[harmonic transition-state theory on optB88-vdW//rev-vdW-DF2] HCOOH* → CHOH* + O* on Cp-precovered Rh(111) (1.9 Cp/nm²), slab area 1.57 × 10⁻¹⁴ cm² per cell (remark: the same calculation in rev-vdW-DF2 missed its lab check on clean surfaces' barriers; any barrier to entering the layer is left out): log10(sr) at 300 °C, with sr the reactive sticking coefficient without blocking by the layer = -6.0
[harmonic transition-state theory on RPBE//rev-vdW-DF2] CH3CH(CH3)OH* → CH3C(CH3)OH* + H* on Cp-precovered Ru(0001) (1.9 Cp/nm²), slab area 1.59 × 10⁻¹⁴ cm² per cell (remark: any barrier to entering the layer is left out; may be too fast, as any rise to the separated fragments isn't counted): log10(sr) at 300 °C, with sr the reactive sticking coefficient without blocking by the layer = -17.6
[harmonic transition-state theory on optB88-vdW//rev-vdW-DF2] dissociation of adsorbed HCOOH into adsorbed CHOH and O on CO-precovered Mo(110) (10.7 CO per nm²), slab area 1.12 × 10⁻¹⁴ cm² per cell (remark: the same calculation in rev-vdW-DF2 missed its lab check on clean surfaces' barriers; any barrier to entering the layer is left out): log10(sr) at 300 °C, with sr the reactive sticking coefficient without blocking by the layer = -6.5
[harmonic transition-state theory on RPBE//rev-vdW-DF2] reaction CoCp(CO)2* → CoCp(CO)* + CO* on Si-terminated CoSi2(111) precovered with 8.1 Cl per nm², slab area 1.49 × 10⁻¹⁴ cm² per cell (remark: the surface itself rearranges; may be too fast, as any rise to the separated fragments isn't counted): log10(sr) at 300 °C, with sr the reactive sticking coefficient without blocking by the layer = -20.1
[harmonic transition-state theory on optB88-vdW//rev-vdW-DF2] reaction Ir(EtCp)(cod)* → Ir(cod)* + (EtCp)* on Ir(211) precovered with 7.7 NH per nm², 1.82 nm² cell, cod: 1,5-cyclooctadiene (remark: the same calculation in rev-vdW-DF2 missed its lab check on clean surfaces' barriers; the saddle has no imaginary mode on a rigid slab; any barrier to entering the layer is left out; DFT didn't follow the whole path; may be too fast, as any rise to the separated fragments isn't counted): log10(sr) at 300 °C, with sr the reactive sticking coefficient without blocking by the layer = -3.4
[harmonic transition-state theory on RPBE//rev-vdW-DF2] ligand dissociation step AlH2(Me-amd)(ad) → AlH2(ad) + Me-amd(ad) on the Al/Co-terminated (110) face of CoAl, Me-amd: N,N'-dimethylacetamidinate (remark: the path may rise further; a much lower path may exist; only an estimate, as no saddle converged): log₁₀ of the surface reaction probability per collision from the gas phase at 300 °C = -2.8
[harmonic transition-state theory on RPBE//rev-vdW-DF2] reaction Cu(Me-amd)* → Cu* + Me-amd* on Al-terminated θ-CuAl2(001) precovered with 2.7 CH3CH(CH2)CH3 per nm², 1.46 nm² cell, Me-amd: N,N'-dimethylacetamidinate (remark: the saddle has no imaginary mode on a rigid slab; the surface itself rearranges; the search may have missed a lower arrangement of the layer; may be too fast, as any rise to the separated fragments isn't counted): log10(sr) at 300 °C, with sr the reactive sticking coefficient without blocking by the layer = 0.0
[harmonic transition-state theory on RPBE//rev-vdW-DF2] the reaction Ti(N(CH3)2)3(Cp)* → Ti(N(CH3)2)3* + (Cp)* on Si-terminated C54-TiSi2(111) precovered with 3.3 N(CH3)2 per nm², 1.82 nm² cell (remark: may be too fast, as any rise to the separated fragments isn't counted): log10(sr) at 300 °C, with sr the reactive sticking coefficient without blocking by the layer = -45.0
[harmonic transition-state theory on RPBE//rev-vdW-DF2] dissociation of adsorbed Al(CH3)2Cl into adsorbed Al(CH3)2 and Cl on Al/Sc-terminated Al3Sc(111) at a preadsorbed Sc coverage of 10.3 nm⁻², slab area 1.16 × 10⁻¹⁴ cm² per cell (remark: no saddle was found on the path; may be too fast, as any rise to the separated fragments isn't counted): log₁₀ of the surface reaction probability per collision from the gas phase at 300 °C = 0.0
[harmonic transition-state theory on RPBE//rev-vdW-DF2] CH3CHCH2* → CH2CHCH2* + H* over Ni-terminated δ-Ni2Si(100) (axes b < a < c) in the presence of 13.4 Si per nm², slab area 1.05 × 10⁻¹⁴ cm² per cell (remark: the barrier may be too high, as the path starts above the reactants' lowest state; the surface itself rearranges): log₁₀ of the surface reaction probability per collision from the gas phase at 300 °C = -7.3
[harmonic transition-state theory on rev-vdW-DF2] reaction Co(iPr-dad)2* → Co(CH3CH(CH3)NCHCNCH(CH3)CH3)(iPr-dad)* + H* on Co/Si-terminated CoSi(100) precovered with 1.9 N(CH3)2 per nm², 1.56 nm² cell, iPr-dad: 1,4-diisopropyl-1,4-diazabutadiene (remark: this method missed its lab check on clean surfaces' barriers; any barrier to entering the layer is left out; may be too fast, as any rise to the separated fragments isn't counted): log10(sr) at 300 °C, with sr the reactive sticking coefficient without blocking by the layer = -0.3
[harmonic transition-state theory on r2SCAN+rVV10//rev-vdW-DF2] elementary step Al(C2H5)3* → Al(C2H5)2* + C2H5* on IrAl(110) (Al/Ir termination) precovered with 2.9 CH2CHCH2 per nm², slab area 1.02 × 10⁻¹⁴ cm² per cell (remark: the same calculation in rev-vdW-DF2 missed its lab check on clean surfaces' barriers; the barrier may be too high, as the path starts above the reactants' lowest state; the layer rearranges into a higher form than its reference, and a lower one may exist; no saddle was found on the path; may be too fast, as any rise to the separated fragments isn't counted): log10(sr) at 300 °C, with sr the reactive sticking coefficient without blocking by the layer = -5.0